At the r2SCAN+U level, the (111) Rb2NaMoF6 surface (space group Fm-3m) (half a layer of Na termination above RbF3) shows a filled surface states above valence top of 0.25 eV and a tensile surface stress averaged over directions of -0.2 N/m.
At the DFT-r2SCAN level, an As vacancy next to substitutional Cu on the Ga site in zinc-blende GaAs (remark: the host may rearrange around Cu_Ga–v_As(-3)) shows a metastable transition level above valence band (-2/-3) of 1.05 eV.